Q: What does AM05 give for the (100) surface plane of Rb5Au3O2 [#55] (7.3 Å film) (remark: doubtful: it includes the strain energy of another functional's geometry)?
A: The surface energy is 0.28 J m⁻².

Q: What does HSE12s give for a (100) film of HfVGa (about 9 Å thick (on the ordered crystal's own axes))?
A: The theoretical VBM–CBM gap is 0.00 eV.

Q: What does revTPSS give for the neutral copper vacancy (V_Cu) in CuO [#131] (under +1.5% of biaxial strain in the (001) plane, 32-atom cell, Cu-rich) (remark: doubtful: it includes the strain energy of another functional's geometry)?
A: The defect formation enthalpy ΔHf is 1.30 eV.

Q: What does HSE06 give for a neutral Ge-on-Hf antisite in HfRhGe [P31m] (27-atom cell)?
A: The electronic DOS in a window of about ±0.4 eV centered on the Fermi energy is 0.389 states/eV per atom.

Task: estimate the vdW-DF2 result for Y2Mn3NiSi4 [#115].
Answer: electronic DOS in a window of about ±0.4 eV centered on the Fermi energy 0.693 states/eV per atom, degree of spin polarisation around EF -13.13 % and highest spin moment of any atom 2.098 Bohr magnetons

Q: What does PBEsol+D3(BJ) give for an indium dopant on a tin site (In_Sn) in Zn2Sn2AsSb3 [#5] (1 in 8)?
A: The theoretical highest occupied to lowest unoccupied eigenvalue gap is 0.000 eV.

Task: estimate the PBEsol result for the (10-10) surface plane of AgTlO2 [#166] (9.9 Å film).
Answer: theoretical VBM–CBM gap 0.00 eV

Task: estimate the HSE06 result for a neutral selenium-on-antimony antisite defect (Se_Sb) (6-fold site) in a sheet of BiSb2GaSe6 (20-atom cell) (remark: doubtful).
Answer: work function 5.75 eV

Task: estimate the HSE06 result for Y2Sc5N7 [#12].
Answer: ΔEf -1.96 eV per atom

Task: estimate the WC result for the (100) surface plane of La3Cu [#62] (10.5 Å film).
Answer: work function 2.19 eV

Q: What does r²SCAN+rVV10 give for a sheet of CdAt2 [#166] (4 layers)?
A: The cleavage energy Ecl is 0.24 J m⁻².

Q: What does r²SCAN+D3(BJ)-ATM give for a chlorine dopant on an oxygen site (Cl_O) (next to 1 Mg and 3 Mo) in MgMo2O5 [#63] (1 in 30) (remark: doubtful: the cells may differ in a second way, such as a distortion that only some of them made, so their differences needn't come from the stated change)?
A: The electronic DOS in a window of about ±0.4 eV centered on the Fermi energy is 0.313 states/eV per atom.